First-principles data

According to r²SCAN+rVV10, CoCp2 adsorbed on Si(100)-(2×1), with one H on each dimer atom (coverage 0.85 per nm², intact) (remark: the gap nearly closes, so it's sensitive to the cell and method) has a deformation energy of the surface of 0.00 eV, a deformation energy of the adsorbate of 0.00 eV, an interaction energy of the deformed adsorbate and surface of -0.50 eV and a nonlocal dispersion term of the adsorption energy of -0.39 eV.
At the HSE06 hybrid DFT level, interstitial O near the interface of amorphous HfO2 on amorphous InGaZn4O7 (0.5 Å into the amorphous InGaZn4O7 from interface 1, bonded to 1 Ga + 1 Hf + 1 O at charge 0, bonded to 1 Ga + 1 Hf + 2 Zn at charge -2) (remark: one site in one model) shows a net spin moment (charge state 0) of 0.00 μB, a length of the O atom's shortest bond, to O (charge state 0) of 1.448 Å and an intrinsic atomic orbital (IAO) charge of the O atom (charge state 0) of -0.48 e.
At the DFT (PBEsol) level, the (20-23)[1-210] symmetric tilt grain boundary in hcp Re (remark: not checked against measurements) shows a work of separation of 6.08 J/m².
According to LAK, YNi4P2 (space group P42/mnm) (r2SCAN structure) has a mean Fermi velocity of 2.45 ×10⁵ m/s.
At the ωB97M-V//ωB97X-D3(BJ) level, the gas-phase dissociation Mo(tBu)Cl5⁻ (rearranged) → Mo(tBu)Cl4⁻ + Cl (remark: not checked against measurements; far from the other functionals; spin-contaminated; lacks the spin-orbit correction) shows a dissociation energy at 0 K of 2.03 eV.
According to r²SCAN + a Boltzmann size-effect model, Au (space group Fm-3m) ((111) top surface, current along [10-1], single crystal with fully diffuse surfaces) (remark: not checked against measurements) has a square-wire resistivity at 295 K (5 nm wide) of 14.8 μΩ cm, a square-wire resistivity at 295 K (10 nm wide) of 9.26 μΩ cm and a square-wire resistivity at 295 K (20 nm wide) of 6.22 μΩ cm.
According to r2SCAN meta-GGA, an O atom (bonded to 2 Ga and 1 Zn; to 1 In, 2 Ga and 1 Zn without the defect; 2.19 Å from the defect) at an O vacancy (charge +2; the missing O was bonded to 1 In, 2 Ga and 1 Zn; nearest metals In at 2.2 Å, Ga at 2.2 Å, Ga at 2.4 Å, Zn at 3.1 Å and Ga at 3.2 Å) in amorphous mixed oxide of indium, gallium and zinc in the atomic proportions 4:2:3 (remark: not checked against measurements; a learned potential made the glass; the structure isn't a minimum in HSE06; without the cell's charged background, about 0.2 eV higher per unit of positive charge; with the core hole its sign may differ) has an initial-state O 1s binding-energy shift (relative to its element's mean in the defect-free film) of 0.56 eV and an initial-state O 1s binding-energy shift (relative to the same atom without the defect) of 0.41 eV.
At the r²SCAN+rVV10 level, a surface Ti atom (bonded to 8 Si, and to Cl and Ta of the adsorbate; level with the adsorbate-free surface's top heavy atom; one of 2 alike) beside reacted TaCl5 (split into Cl4Ta (on Si and Ti) and Cl (on Ti)) on bare TiSi2 (001) substrate (C54 phase) (coverage 0.64 per nm²) (remark: the thin slab distorts; the surface is metastable, as it has a lower form; other products may be lower) shows a shortest bond length Ti-Si of 2.57 Å, a longest bond length Ti-Si of 2.87 Å, a bond length Ti-Cl (to the adsorbate) of 2.43 Å and a bond length Ti-Ta (to the adsorbate) of 3.08 Å.
According to TASK on r²SCAN+rVV10 geometries, a ferroelectric Pca2_1 ZrO2(001) film sandwiched between Ti(0001) electrodes under short-circuit conditions (8 cation planes thick, hcp Ti strained to fit the film, abrupt single-domain model, polarization counted from cubic fluorite) (remark: not checked against measurements; the film became distorted at an interface) has an out-of-plane electric field in the film (negative if it opposes the polarization) of -0.8 MV/cm.
According to B2GP-PLYP-D3(BJ)//ωB97X-D3(BJ), the gas-phase dissociative ionization e⁻ + EtCOOH → CH2C(O)OH + CH3⁺ + 2 e⁻ (parent molecule: propionic acid) (remark: this method's mean absolute error is over its lab check's limit) has a thermochemical threshold energy at 0 K of 13.36 eV.
At the r2SCAN meta-GGA level, an In atom (bonded to 6 O; 3.88 Å from the defect) at an O vacancy (charge 0; the missing O was bonded to 2 In and 1 Ga; nearest metals Ga at 1.6 Å, In at 2.0 Å, In at 2.2 Å, Ga at 3.0 Å and In at 3.5 Å) in amorphous In-Ga oxide (In:Ga = 3:1) (remark: such values missed their lab check, which had only other elements; a learned potential made the glass) shows a quadrupole coupling C_Q of ¹¹⁵In of -102 MHz and a field-gradient asymmetry η of 0.50.
According to HSE06 hybrid DFT, a missing nitrogen atom adjacent to boron incorporated on the silicon sublattice in β-silicon nitride (space group P63/m) (in its lowest form at each charge) (remark: not checked against measurements) has a lowest principal value of the elastic dipole (positive if it expands the crystal) (charge 0) of -18.9 eV, a middle principal value of the elastic dipole (positive if it expands the crystal) (charge 0) of -18.7 eV and a highest principal value of the elastic dipole (positive if it expands the crystal) (charge 0) of -3.1 eV.